{"formula": "ordered CuGa0.5Al0.5O2", "sg": "P-3m1, No. 164", "xc": "the study of doping limits (r²SCAN, against HSE06's band edges)", "n-type doping limit (E_CBM − EF) [eV]": 1.093, "p-type pinning energy relative to the VBM [eV]": -0.75}
{"formula": "ordered ZnGeAs0.5P1.5", "sg": "C2, No. 5", "xc": "derived from HSE06, and from the study of doping limits (r²SCAN, against HSE06's band edges)", "energy span from the hole-doping limit to the electron-doping limit [eV]": 1.52}
{"formula": "GaSc3O6", "sg": "P1, No. 1", "xc": "r²SCAN", "magnetic moment [Bohr magnetons per atom]": 0.0}
{"formula": "Zn2SnSiP4", "sg": "I-4", "xc": "HSE", "E_f [eV per atom]": -0.3}
{"formula": "FeSi4P4", "sg": "P1, No. 1", "xc": "r²SCAN+rVV10", "atomic volume [Å³ per atom]": 16}
{"formula": "AlCu16La15O48", "sg": "R3, No. 146", "xc": "r²SCAN+U", "ρ [g/cm³]": 7.05, "decomposition energy (negative if stable) [meV per atom]": 56}
{"formula": "Ir2Si", "sg": "Pnma", "case": "(001) surface", "xc": "r²SCAN", "work function [eV]": 5.0}
{"formula": "Au6MgSc5", "sg": "Immm, No. 71", "xc": "r²SCAN+rVV10", "rigidity modulus [GPa]": 41, "Young's modulus of elasticity [GPa]": 109}
{"formula": "Li23CuNb8O32", "sg": "Cm", "xc": "HSE", "atomic volume [Å³ per atom]": 9}
{"formula": "PbCd3Ca4", "sg": "Im-3m, No. 229", "xc": "r²SCAN+rVV10", "atomic volume [Å³ per atom]": 28}
{"formula": "Cd2MgSe3 (132)", "sg": "Imm2, No. 44", "xc": "r²SCAN+rVV10", "surface energy [J/m^2]": 0.5}
{"formula": "Sc3Ge2", "sg": "P4/mbm, No. 127", "xc": "r²SCAN", "bulk modulus B0 [GPa]": 92}
{"formula": "strontium orthoplumbate (Sr2PbO4)", "sg": "Pbam, No. 55", "xc": "r²SCAN+rVV10", "electron density-of-states effective mass [mₑ]": 0.39, "hole DOS mass [mₑ]": 4.44, "smallest splitting between the lowest and next conduction bands near the conduction band minimum [eV]": 1.07, "m*e along the lightest axis [mₑ]": 0.34, "largest principal value of the conduction-band effective mass tensor [mₑ]": 0.45, "splitting between the spin-up and spin-down conduction band minima [eV]": 0.00}
{"formula": "Al2GaTi (111)", "sg": "P4/mmm, No. 123", "case": "slab: large", "xc": "r²SCAN", "r²SCAN adsorption energy of H [eV]": -0.27, "E_ads of OH (r2SCAN) [eV]": -1.131, "E_ads(H) − E_ads(OH) (r²SCAN) [eV]": 0.86}
{"formula": "ordered Cd0.5Zn0.5O", "sg": "I-42d, No. 122", "xc": "r²SCAN", "atomic volume [Å³ per atom]": 14}
{"formula": "AlNiHo", "sg": "P-62m, No. 189", "xc": "r²SCAN", "E_f [eV per atom]": -0.6}
{"formula": "In3MnBi12O28", "sg": "P1, No. 1", "xc": "r²SCAN", "remark": "the magnetic order is undecided", "magnetic moment [Bohr magnetons per atom]": 0.0}
{"formula": "chromium dioxide (CrO2)", "sg": "Pnma, No. 62", "case": "(101) facet", "xc": "r²SCAN+U+rVV10", "work function [eV]": 6.6}
{"formula": "FeMn4Ge", "sg": "Cm, No. 8", "xc": "r²SCAN", "ρ [g/cm³]": 7.24, "decomposition energy (negative if stable) [meV per atom]": 86, "energy of cohesion [eV per atom]": 3.60, "DOS at EF [per eV per atom]": 0.55}
{"formula": "AgCa2SbO6", "sg": "P2_1/m, No. 11", "xc": "r²SCAN+rVV10", "E_f [eV per atom]": -2.0}
{"formula": "Al15Ag16BSe8S24 (1-10)", "sg": "P1, No. 1", "xc": "r²SCAN", "surface energy [J/m^2]": 0.5}
{"formula": "BaSi4O9 (11-22)", "sg": "P-6c2, No. 188", "xc": "r²SCAN", "surface energy [J/m^2]": 1.2}
{"formula": "Bi2Ge2Te5", "sg": "P-3m1", "xc": "HSE06+D3", "atomic volume [Å³ per atom]": 29}
{"formula": "InBe2Zr2 (01-11)", "sg": "P-3m1, No. 164", "xc": "r²SCAN", "surface energy [J/m^2]": 0.1}